Computed values

Al5 Fe4 Ir1, film with its surfaces parallel to the (110) planes, approx. thickness 8 Å, Ga instead of the outermost Al by r2SCAN meta-GGA => magnetic moment 1.01 μB/atom
orthorhombic Al5 Co6 Nb1 [Cmmm, no. 65], (010) face, 18.3 Å thick film by r2SCAN meta-GGA => magnetic moment 0.22 μB/atom
monoclinic Au6 Cd2 Mn1 [C2/m, no. 12] by DFT-LDA (remark: not the ground state) => magnetic moment 0.46 μB/atom
Fe2Al, (0001) film, about 10 Å thick ({111} on the underlying cubic axes) by mBEEF => magnetic moment 1.51 μB/atom
beta-U$_{2}$N$_{3}$, (0001) face, 5.7 Å thick film by MS1 => magnetic moment 0.60 μB/atom
Cr4AgZnTe8 [F-43m] by HISS => magnetic moment 0.80 μB/atom
fergusonite DyNbO$_{4}$, (010) face, 5.5 Å thick film by mBEEF => magnetic moment 0.83 μB/atom
tetragonal Fe1 Mn4 Ni5 [P4/mmm, no. 123], (101) face, 10.7 Å thick film by r²SCAN+rVV10 => magnetic moment 2.29 μB/atom
Np2Rh2In [P4/mbm], (100) surface, 3.7 Å film by r2SCAN meta-GGA => magnetic moment 1.68 μB/atom
monoclinic Ga2 O7 V2 [C2/m, no. 12] by MGGAC => magnetic moment 0.18 μB/atom
MnS5F [P1], sheet, 2 layers by rVV10 => magnetic moment 0.50 μB/atom
monoclinic Co1 Ni3 Pd1 [Cm, no. 8] by r2SCAN meta-GGA => magnetic moment 0.89 μB/atom
Nd2Fe2O3Se2 [I4/mmm], (100) surface, 3.9 Å film by PBEsol+SOC => magnetic moment 1.50 μB/atom
IrCoGe2 [Fm-3m], (110) surface, 6.3 Å film by GGA-PBEsol => magnetic moment 0.09 μB/atom
monoclinic Co3 Fe2 Pt4 [C2/m, no. 12] by r2SCAN meta-GGA => magnetic moment 1.53 μB/atom
tetragonal Co4 Cu1 [I4/m, no. 87] by r2SCAN meta-GGA => magnetic moment 1.48 μB/atom
Li2NiO3 [C2/m], (010) surface, 12.6 Å film by EV93 => magnetic moment 0.11 μB/atom
Rh2Pd3, (0001) film, about 11 Å thick ({111} on the underlying cubic axes), with Co for the outermost Rh by GGA-PBEsol => magnetic moment 0.98 μB/atom
tetragonal Cl1 Mn1 O3 Sr2 [P4/nmm, no. 129], (100) face, 5.8 Å thick film by r²SCAN+rVV10 => magnetic moment 0.57 μB/atom
rhombohedral Ag1 Cl6 Li1 Mn1 Pb1 [R3, no. 146] by PBEsol+U => magnetic moment 0.50 μB/atom
trigonal Mn1 Se1 Te1 [P3m1, no. 156], 2D sheet, 3L by SCAN+rVV10 => magnetic moment 1.02 μB/atom
cubic Al12 V1 [Im$\bar{3}$, no. 204], (001) face, 7.5 Å thick film by DFT-LDA => magnetic moment 0.06 μB/atom
MnAu3 [P63/mmc] by optPBE-vdW (remark: not the ground state) => magnetic moment 1.07 μB/atom
Co2AgCu [I4/mmm], (100) surface, 5.3 Å film by GGA-PBEsol => magnetic moment 0.93 μB/atom
monoclinic Cu2 Fe1 Pd8 [C2/m, no. 12] by GGA-PBEsol => magnetic moment 0.46 μB/atom
tetragonal Co1 Pt3 [I4/mmm, no. 139], (100) face, 3.8 Å thick film by HSE06 hybrid DFT => magnetic moment 0.82 μB/atom
Co3PdNi2 [P3m1] by SOGGA => magnetic moment 1.12 μB/atom
Cr3Co [Pm-3n] by r2SCAN meta-GGA => magnetic moment 0.66 μB/atom
trigonal Ag2 Cr2 Se6 Ti1 [P$\bar{3}$1m, no. 162], (10$\bar{1}$1) face, 8.3 Å thick film by r2SCAN meta-GGA => magnetic moment 0.55 μB/atom
orthorhombic Ag1 Co3 [Pmmn, no. 59] by GGA-PBEsol => magnetic moment 1.28 μB/atom
FeGeO$_{3}$ clinopyroxene, (001) face, 7.5 Å thick film by r²SCAN+rVV10 => magnetic moment 0.80 μB/atom
tetragonal Ca1 Co2 Sn2 [I4/mmm, no. 139], (100) face, 4.2 Å thick film by MS1 => magnetic moment 0.70 μB/atom